Computed values

Crystal; Symmetry; Method; Remark; Alloy formation enthalpy from the C2/m parent compounds Tl₅Br₃I₂ and In₅Br₃I₂ [meV/atom]
Tl₂In₃Br₃I₂; C2/m, no. 12; sX-LDA; doubtful: it includes the strain energy of another functional's geometry; 0.899